Simulation summary

CsYZnTe3 (cesium yttrium zinc telluride) in Cmcm by HSE06 → calculated minimum direct energy gap 2.14 eV, calculated band-gap energy (incl. SOC) 1.87 eV
Pb3GeTe4(112) surface in P4/mmm by r2SCAN+rVV10 → specific surface energy 0.4 J/m2
Ti2Cr2C3 in C2/m by r2SCAN → largest local moment 1.11 Bohr magnetons, μ_0M 0.00 T, magnitude of the spin polarization at the Fermi level 0.00 %, energy change from FM to the most stable non-FM ordering -30 meV per magnetic atom
CuMg2V2O8 in P21/c by r2SCAN+U+rVV10 → bulk modulus B_0 119 GPa
Na3Au2Sn intermetallic in Fmm2 by r2SCAN → ΔE_f -0.3 eV/atom
β-Ag2Te in P21/c by r2SCAN → crystallographic density D_x 8.24 g/cm³, energy relative to competing phases 9 meV/atom, cohesive energy 2.76 eV/atom, electronic DOS g(E_F) 0.01 per eV per atom [experiment: density = 8.5 g/cm³ (hessite), cohesive energy = 2.82 eV per atom (heats of formation)]
Ni3Si4 (nickel silicide) in R-3m by r2SCAN → bulk modulus B_0 175 GPa
Ce4Si3S12 in R3c by r2SCAN → crystallographic density D_x 3.97 g/cm³, energy relative to competing phases 13 meV/atom, cohesive energy 5.11 eV/atom [experiment: density = 4.028 g/cm³ (trigonal, X-ray density)]